Computed values

Within r²SCAN+rVV10, a free-standing (110) film of 6 cation layers cut from polar orthorhombic (Pca21) Hf0.5Zr0.5O2 (polar axis c, Hf and Zr in alternate planes, bare) (remark: not checked against measurements) is found to have a surface stress along the cell's 5.06 Å edge (positive if tensile) of -2.68 N/m, a surface stress perpendicular to the cell's 5.06 Å edge (positive if tensile) of 0.70 N/m and a magnitude of the shear surface stress along the cell's 5.06 Å edge of 0.01 N/m. Within r²SCAN+rVV10, a free-standing (001) film of 6 cation layers cut from polar orthorhombic (Pca21) ZrO2 (polar axis c, with 4 H2O taken up on each face and 1 × (H⁺ taken off on the positive face and H⁺ added on the negative face) per 27 Å² cell) (remark: not checked against measurements) is found to have a surface stress along the cell's 5.06 Å edge (positive if tensile) of 0.32 N/m, a surface stress perpendicular to the cell's 5.06 Å edge (positive if tensile) of -0.84 N/m and a magnitude of the shear surface stress along the cell's 5.06 Å edge of 0.44 N/m.